Simulation summary

We ran r2SCAN + T-matrix and Boltzmann transport on the magnesium interstitial in 3C-silicon carbide (No. 216) (+2 charge state, excluding phonon scattering by free carriers) (remark: this method missed its lab check on dopants that give free carriers; the defect's scattering is probably a little low; may not be converged in the phonon mesh) and found that its lattice thermal conductivity at 300 K (1e17 defects/cm³) is 504 W/(m K), its lattice thermal conductivity at 300 K (1e18 defects/cm³) is 496 W/(m K), its lattice thermal conductivity at 300 K (1e19 defects/cm³) is 439 W/(m K), its lattice thermal conductivity at 300 K (1e20 defects/cm³) is 279 W/(m K) and its lattice thermal conductivity at 300 K (1e21 defects/cm³) is 134 W/(m K).
When fluorite AuAl2(110) under a thin melt-quenched SiO2 layer (39 atoms/nm² layer, averaged over 2 samples, 153 Å² surface cell) is calculated with r2SCAN meta-GGA (remark: not checked against measurements; a learned potential made the layer; the bare face reconstructs in this cell), the fraction of reflected electrons that keep their in-plane wavevector is 0.34 and the fraction of electrons reflected into another band is 0.49.
When a germanium substitutional on aluminum paired with the hydrogen interstitial in α-alumina (charge 0, C3 symmetry, local vibrational mode: the 2nd highest of 2, a bend or wag of H across its bond to Ge, 2-fold degenerate) is calculated with PBEsol at r2SCAN's lattice, the harmonic wavenumber is 1179 cm-1.
When an O atom (bonded to 2 In and 1 Ga; 3.71 Å from the defect) at an O vacancy holding one H (charge +1; as H on metal; the missing O was bonded to 2 In and 2 Zn; nearest metals In at 2.2 Å, Zn at 2.3 Å, Zn at 3.2 Å, In at 3.3 Å and Ga at 3.5 Å) in low-density amorphous InGaZnO4 (5.24 g/cm³) is calculated with LAK on r2SCAN geometries (remark: such values missed their lab check; a learned potential made the glass; includes a lasting rearrangement of the glass), the quadrupole coupling C_Q of ¹⁷O is 4.68 MHz.
When the reaction CN* → C* + N* on Si-terminated MnP-type RhSi(011) (axes b < a < c) is calculated with rev-vdW-DF2 (remark: not checked against measurements), the reaction energy (each species adsorbed separately) is 1.93 eV.
When a 4-layer stack of MoSe2 in AbA BcB CbC BcB stacking (sites lettered from the bottom, anions in capitals) is calculated with DFT-LDA (remark: not checked against measurements), the spacing between the facing atomic planes of layers 1 and 2 (from the bottom) is 3.042 Å, the spacing between the facing atomic planes of layers 2 and 3 (from the bottom) is 3.053 Å and the spacing between the facing atomic planes of layers 3 and 4 (from the bottom) is 3.048 Å.
When benzotriazole adsorbed on amorphous SiO2 with 4.1 F per nm² (associative (non-dissociative) adsorption at 0.69 nm⁻²) is calculated with r2SCAN+rVV10 (remark: one small patch, and a learned potential made the glass; the surface is metastable, as it has a lower form), the net Bader charge on the adsorbate is 0.05 e and the vacuum level shift on adsorption is -0.46 eV.
When atomic Br adsorbed on Al/Sc-terminated Al3Sc(111) is calculated with optB88-vdW//rev-vdW-DF2 (remark: the same calculation in rev-vdW-DF2 missed its lab check), the adsorption energy (negative if bound) is -3.55 eV and the formation energy (against HBr(g) and H2(g)) is -1.93 eV.
When an In atom (bonded to 6 O; 3.15 Å from the defect) at an O vacancy holding two H (charge 0; as two H on metals; the missing O was bonded to 2 In, 1 Ga and 1 Zn; nearest metals Ga at 2.2 Å, Zn at 2.2 Å, In at 2.2 Å, In at 2.3 Å and In at 3.6 Å) in amorphous indium gallium zinc oxide with an atomic ratio of In:Ga:Zn = 10:1:1 is calculated with HSE06 on r2SCAN geometries (remark: such values missed their lab check, which had only other elements; a learned potential made the glass), the quadrupole coupling C_Q of ¹¹⁵In is -144 MHz.
We ran CCSD(T)//ωB97X-D3(BJ) on electron-impact ion-pair formation from gas-phase WO(OH) giving W(OH)⁺ and O⁻ (remark: not checked against measurements) and found that its thermochemical threshold energy at 0 K is 13.69 eV.
We ran optB88-vdW//rev-vdW-DF2 on atomic Cl adsorbed on Co/Si-terminated CoSi(100) precovered with 20.5 Co per nm² (supercell area of 1.17 nm²) (remark: the same calculation in rev-vdW-DF2 missed its lab check on clean surfaces) and found that its adsorption energy (negative if bound) is -3.91 eV and its change in adsorption energy from the clean surface (positive if weaker) is -0.50 eV.
When tetragonal (P42/nmc) Hf0.25Zr0.75O2 with Sr on 3.12% of the cation sites and compensating vacancies on 1.56% of the O sites (stress-free, one quasi-random Zr24Hf7SrO63 cell) is calculated with HSE06 hybrid DFT (remark: not checked against measurements; the tetragonal cell is distorted, and is tetragonal only on average), the mean optical permittivity is 4.59.
We ran r2SCAN meta-GGA on an O atom (neighbours Ga at 1.83 Å (which has 4 O), Ga at 1.86 Å (4 O), Ga at 1.96 Å (6 O); 3.93 Å from the defect) at an O vacancy holding one H (charge -1; as H on metal; the missing O was bonded to 4 Ga; nearest metals Ga at 1.2 Å, Ga at 1.5 Å, Ga at 3.2 Å, Ga at 3.4 Å and Ga at 3.4 Å) in non-crystalline Ga2O3 (remark: not checked against measurements; a learned potential made the glass; metals trap two of the electrons, and in HSE06 such forms are almost never as stable as charge +1; without the cell's charged background, about 0.2 eV higher per unit of positive charge; with the core hole its sign may differ) and found that its initial-state O 1s binding-energy shift (relative to its element's mean in the defect-free film) is -0.63 eV and its initial-state O 1s binding-energy shift (relative to the same atom without the defect) is -0.69 eV.
We ran optB88-vdW on rev-vdW-DF2 geometries on an ordered monolayer of the thiol C11H24OS (R-SH → RS* + ½ H2, R = 11-hydroxyundecyl) on clean Mo(110) (areal density 4.77 nm⁻², 1-molecule supercell) (remark: not checked against measurements) and found that its reaction energy per molecule (from the uncoated surface and the gas, negative if favourable) is -3.70 eV.
We ran HSE06 on r2SCAN geometries on an In atom (bonded to 5 O; 3.75 Å from the defect) at interstitial H (charge +1; as a hydroxyl; nearest metals Zn at 2.4 Å, Zn at 2.6 Å, In at 2.6 Å, In at 2.8 Å and In at 3.0 Å) in a-In-Zn-O (cation ratio In:Zn = 1:1) (remark: such values missed their lab check, which had only other elements; a learned potential made the glass) and found that its quadrupole coupling C_Q of ¹¹⁵In is 289 MHz.
When a Zn atom (bonded to 4 O; 3.79 Å from the defect) at an O vacancy holding one H (charge +1; as H on metal; the missing O was bonded to 1 In, 2 Ga and 1 Zn; nearest metals Ga at 1.8 Å, Zn at 1.9 Å, In at 2.6 Å, Ga at 2.9 Å and Ga at 3.3 Å) in amorphous indium gallium zinc oxide with an atomic ratio of In:Ga:Zn = 1:3:6 is calculated with r2SCAN meta-GGA (remark: not checked against measurements; a learned potential made the glass; includes a lasting rearrangement of the glass; without the cell's charged background, about 0.2 eV higher per unit of positive charge; with the core hole its sign may differ), the initial-state Zn 1s binding-energy shift (relative to its element's mean in the defect-free film) is 0.69 eV and the initial-state Zn 1s binding-energy shift (relative to the same atom without the defect) is 0.23 eV.
We ran r2SCAN + a Boltzmann size-effect model on Cu2As (P4/nmm) ((111) top surface, current along [1-10], single crystal with fully diffuse surfaces) (remark: not checked against measurements; its bulk resistivity comes from a calculation that missed its lab check) and found that its thin-film resistivity at 295 K (5 nm thick) is 21.3 μΩ cm, its thin-film resistivity at 295 K (10 nm thick) is 16.6 μΩ cm and its thin-film resistivity at 295 K (20 nm thick) is 14.2 μΩ cm.
When wurtzite GaN co-doped with Zn (33.3% of cation sites) and Nb (16.7% of cation sites) (fully relaxed, single Ga24Zn16Nb8N48 SQS) is calculated with DFT-LDA (remark: not checked against measurements), the longitudinal sound speed along c at open circuit is 6.64 km/s.
We ran r2SCAN meta-GGA on interstitial Ru in amorphous ZrB2 (largest-void insertion with ionic relaxation, mean of the per-site values) (remark: not checked against measurements; a learned potential made the glass) and found that its solution energy (against bulk Ru) is -0.27 eV.
We ran rev-vdW-DF2//r2SCAN+rVV10 on the reaction Cu* + HCOOH(g) → Cu(HCOO)* + 0.5 H2(g) at the added Cu atom (originally bonded to 3 Cu) on Cu(111) + adatom (1.37 nm² supercell) (remark: not checked against measurements) and found that its reaction energy of the ligand's uptake is -0.89 eV.
When the gas-phase reaction Al(N(CH3)2)(C2H5)2 → Al(C2H5)2 + N(CH3)2 is calculated with a collision-limit estimate on PBE0-D3(BJ) with Lindemann falloff (remark: not checked against measurements), the log10 of an upper bound on the rate constant in s⁻¹ (300 °C, in 100 Pa of N2) is -14.1.
We ran rev-vdW-DF2 on the reaction Ti(N(CH3)2)4(g) + 3/2 [AlI3]2(g) + 5/2 H2(g) → Al3Ti(s) + 4 CH3NCH2(g) + 9 HI(g) (remark: this method missed its lab check, putting depositions too far uphill) and found that its electronic reaction energy is 14.67 eV, its reaction free energy with each gas at 1 bar (200 °C) is 8.20 eV, its reaction free energy with each gas at 1 bar (300 °C) is 7.05 eV and its reaction free energy with each gas at 1 bar (400 °C) is 5.91 eV.
We ran B2GP-PLYP-D3(BJ)//ωB97X-D3(BJ) on the gas-phase ion-pair formation e⁻ + Sn(tBu)(NMe2)3 → Sn(NMe2)3⁻ + tBu⁺ + e⁻ (remark: not checked against measurements) and found that its thermochemical threshold energy at 0 K is 6.74 eV.
When MoCl5 adsorbed on a full inhibitor layer of acetic acid (bound by AcOH + OH* → C2H3O2* + H2O; 5.7 per nm²), less one molecule per cell, on OH-covered wurtzite CoO(0001) (5.7 bridging OH/nm²) as a model for the native oxide on Co (in-plane cell area 1.40 nm², pressure of the gas 10 Pa) is calculated with transition-state theory on optB88-vdW//r2SCAN+rVV10 (remark: not checked against measurements; it binds more strongly between the inhibitors; this method nearly closes the oxide's gap; with estimated vibrations), the log10 of the equilibrium fractional coverage by the intact molecule, ignoring reactions (400 °C) is -2.6.